First-principles data

Q: What does PET-OMAD-S (machine-learned potential) give for PbSnS2 (lead tin sulfide) (space group Pmn21, No. 31) (remark: doubtful: it includes the strain energy of another functional's geometry)?
A: The total energy with respect to the Pmc21-ordered phase is 10.80 meV atom⁻¹.

Q: What does HSE03 give for ordered In0.5Ga0.5As0.5P0.5 (space group Pm, No. 6) (remark: doubtful: it includes the strain energy of another functional's geometry)?
A: The total energy with respect to the Pmc21-ordered phase is 13.30 meV atom⁻¹.